First-principles data

Calculations on the aqueous cleavage of the Si-P bond of SiH2(OH)-PH2 (a cluster model of phosphorus-doped silicon) by OH⁻ with N(CH3)4⁺ (1 M pre-complexed etchant, +3 explicit H2O, associative route) with PBE0-D3(BJ)/SMD//B3LYP-D4 (remark: this method missed its lab check; in ωB97M-V/SMD it lies below a neighboring minimum, so is no barrier from that side) yield a free energy of the second transition state (Si–P bond breaking) relative to the isolated reactants at 25 °C of 3.2 kJ mol⁻¹.